Calculated properties

With PBEsol ΔSCF on r²SCAN+rVV10 geometries, we obtain for a surface Al atom (bonded to 4 O, and to C of the adsorbate; 1.5 Å below the adsorbate-free surface's top heavy atom) beside reacted InMe3 (split into C2H6In (on O) and CH3 (on Al)) on am-Al2O3 with a surface OH concentration of 7.2 per nm² (coverage = 0.90/nm2) (remark: its lab check passed, but had no case like this; one small patch, and a learned potential made the glass; the surface is metastable, as it has a lower form; its calibration, in a metal, may not carry over; other products may be lower) an Al 2p3/2 binding energy (referenced to the vacuum level of the adsorbate-free surface, calibrated to one measured line) of 78.81 eV.